Computed values

With HSE06, we obtain for ScV2 (space group P6/mmm) (+2% biaxial strain in the (0001) plane) (remark: doubtful) a strain energy of 11.47 meV/atom.
With PET-OMat-S (machine-learned potential), we obtain for Co6Ir3MoNb2 (space group #47) (-2.4% (001) biaxial strain) a strain energy of 19.37 meV/atom and a half-trace of the in-plane stress tensor (compression negative) of -10.55 GPa.
Calculations on zinc-blende HgSe (shear strain of +3.6% between the [110] and [001] directions) with AM05 yield a strain energy of 2.365 meV/atom and a tangential stress of 0.726 GPa.
With PBEsol, we obtain for InAuMg2S4 (space group #121) (+3% (001) biaxial strain) a strain energy of 6.233 meV/atom and a half-trace of the in-plane stress tensor (compression negative) of 1.443 GPa.